We ran r²SCAN on orthorhombic Zr₂HfSiO₈ (space group #38) (remark: doubtful) and found that its hole eff. mass (directional harmonic avg.) is 2.418 m_0.

We ran PBEsol on Zn2HfGeO6 (space group R3) (at 4 GPa) (remark: doubtful) and found that its hole eff. mass (directional harmonic avg.) is 3.503 m_0.

We ran AM05 on rhombohedral CuLuO₂ (space group #166) (at 1.5 GPa) (remark: doubtful) and found that its hole eff. mass (directional harmonic avg.) is 1.323 m_0.

When rhombohedral Zr₂SrBaO₆ (space group #160) (+2.25% biaxial strain in the (0001) plane, other dimensions held) is calculated with PBEsol, the hole eff. mass (directional harmonic avg.) is 1.355 m_0, the strain energy E_s is 15.49 meV per atom and the mean in-plane normal stress in the tension-positive convention is 7.644 GPa.

When rhombohedral InScY₂N₄ (space group #160) is calculated with mBJ, the hole eff. mass (directional harmonic avg.) is 0.520 m_0.

We ran r²SCAN on tetragonal ordered Sc₀.₈In₀.₂N (space group #87) and found that its hole eff. mass (directional harmonic avg.) is 0.452 m_0.

We ran r²SCAN+D4 on NiAs-type barium monoxide (-2.4% uniaxial strain along [1-100]) (remark: doubtful) and found that its hole eff. mass (directional harmonic avg.) is 0.941 m_0.

We ran GLLB-SC on SnPbO3 (space group Amm2) (-1.2% biaxial strain in the (001) plane) and found that its hole eff. mass (directional harmonic avg.) is 0.917 m_0.